PBEsol run on MgCNi3 (Pm-3m), Li substituting for Mg, 12.5% Li finished: length of lattice vector a = 3.765 Å, mean dopant-site bond length (CN = 12) = 2.604 Å, relative change in volume per atom = -0.658 %